| Formula | Space group | Theory | Remark | Result |
|---|---|---|---|---|
| fresnoite-type Na$_2$VO(P$_2$O$_7$) | - | r2SCAN+U | - | average spin moment per V atom including induced moments 1 Bohr magnetons |
| SrRu$_2$O$_6$ | P-31m, #162 | r2SCAN | - | average spin moment per Ru atom including induced moments 2.44 Bohr magnetons |
| ScZrVNi$_3$ | R3m, #160 | r2SCAN | - | average spin moment per V atom including induced moments 1.49 Bohr magnetons |
| Nb2Co2In | Cmmm | r2SCAN | - | average spin moment per Co atom including induced moments 0.82 Bohr magnetons |
| La$_3$OsO$_7$ | Cmcm, #63 | r2SCAN | - | average spin moment per Os atom including induced moments 2.78 Bohr magnetons |
| MgMnF$_6$ | R-3, #148 | r2SCAN+U | - | average spin moment per Mn atom including induced moments 3 Bohr magnetons |
| La5MnOs3O16 | P-1 | r2SCAN | - | average spin moment per Mn atom including induced moments 4.73 Bohr magnetons |
| Ti$_2$W$_2$Mn | I4/mmm, #139 | r2SCAN | - | average spin moment per Mn atom including induced moments 1.79 Bohr magnetons |
| Cs$_4$IrO$_5$ | I4, #79 | r2SCAN | - | average spin moment per Ir atom including induced moments 3 Bohr magnetons |
| Rb3LiMn2Cl9 | P-3m1 | r2SCAN | - | average spin moment per Mn atom including induced moments 4.49 Bohr magnetons |
| AgCd(SO$_4$)$_2$ | C2/m, #12 | r2SCAN | - | average spin moment per Ag atom including induced moments 1 Bohr magnetons |
| Sr$_2$GdWO$_6$ | C2/m, #12 | r2SCAN+U | - | average spin moment per Gd atom including induced moments 7 Bohr magnetons; average spin moment per W atom including induced moments 1 Bohr magnetons |
| Cs2NaGdP2 | Ibam | r2SCAN+rVV10 | - | average spin moment per Gd atom including induced moments 7 Bohr magnetons |
| antiperovskite Ni$_3$PdN | - | r2SCAN | - | average spin moment per Ni atom including induced moments 0.58 Bohr magnetons; average spin moment per Pd atom including induced moments 0.17 Bohr magnetons |
| Rb$_5$CoO$_2$Se | P4/mmm, #123 | r2SCAN+rVV10 | - | average spin moment per Co atom including induced moments 2 Bohr magnetons |
| SrMnF4 | Cmcm | r2SCAN+U | - | average spin moment per Mn atom including induced moments 5 Bohr magnetons |
| CrMoO$_4$ | Cmmm, #65 | r2SCAN+U | - | average spin moment per Cr atom including induced moments 3 Bohr magnetons; average spin moment per Mo atom including induced moments 1 Bohr magnetons |
| C4H20MnN2O10S2 | P-1 | r2SCAN+U+rVV10 | - | average spin moment per Mn atom including induced moments 5 Bohr magnetons |
| HfFe$_2$Al$_5$ | I4/mmm, #139 | r2SCAN | - | average spin moment per Fe atom including induced moments 2.26 Bohr magnetons |
| SrMo(PO$_4$)$_2$ | P-1, #2 | r2SCAN+U | - | average spin moment per Mo atom including induced moments 2 Bohr magnetons |
| RhCu | R-3m, #166 | r2SCAN | - | average spin moment per Rh atom including induced moments 0.38 Bohr magnetons |
| ZrVSn | P4/nmm | r2SCAN | With all its spins parallel, the crystal lies 123 meV per spin above this order in r2SCAN, which is far less than in the model. So its spins don't follow the model, and none of these values can be relied on | average spin moment per V atom including induced moments 1.51 Bohr magnetons |
| MnTaVO$_6$ | P-31c, #163 | r2SCAN+U | - | average spin moment per Mn atom including induced moments 5 Bohr magnetons |
| NiS$_3$O$_9$ | Cc, #9 | r2SCAN+U | - | average spin moment per Ni atom including induced moments 2 Bohr magnetons |
| TlAgOsCl$_6$ | C2, #5 | r2SCAN+rVV10 | - | average spin moment per Os atom including induced moments 2 Bohr magnetons |
| Na$_3$MgRu$_2$O$_6$ | P-1, #2 | r2SCAN | - | average spin moment per Ru atom including induced moments 0.50 Bohr magnetons |
| Sr2FeSbO6 | Fm-3m | r2SCAN | - | average spin moment per Fe atom including induced moments 4.91 Bohr magnetons |
| Ag$_2$FeSbO$_6$ | P2$_1$/c, #14 | r2SCAN+U | - | average spin moment per Ag atom including induced moments 1 Bohr magnetons; average spin moment per Fe atom including induced moments 5 Bohr magnetons |
| MnVWO$_6$ | P-1, #2 | r2SCAN+U | - | average spin moment per V atom including induced moments 1 Bohr magnetons |
| CoHPO4·H2O | R-3 | r2SCAN+U | - | average spin moment per Co atom including induced moments 3 Bohr magnetons |
| Ti$_4$TaCo | Cmmm, #65 | r2SCAN | - | average spin moment per Co atom including induced moments 1.25 Bohr magnetons |
| cubic strontium ferrate(IV) | - | r2SCAN | - | average spin moment per Fe atom including induced moments 3.93 Bohr magnetons |